Calculated properties

Crystal	Symmetry	Method	Mean density of states in a window of roughly ±0.2 eV centred on E<sub>F</sub> [states/eV per atom]
BaZrAs2	P63/mmc	r²SCAN+SOC	0.154